Calculated properties

We ran r2SCAN on InGa<sub>2</sub>N<sub>2</sub>As (Imm2) and found that its energy of formation is -0.2 eV per atom.
We ran PBEsol on CaAl2As2 (R-3m) and found that its energy of formation is -0.7 eV per atom.
When Sc2HfAg (P4/mmm) is calculated with PBEsol, the energy of formation is -0.1 eV per atom.
We ran HSE06 on In<sub>2</sub>Ga<sub>4</sub>PAs<sub>5</sub> (P3m1) and found that its energy of formation is -0.4 eV per atom.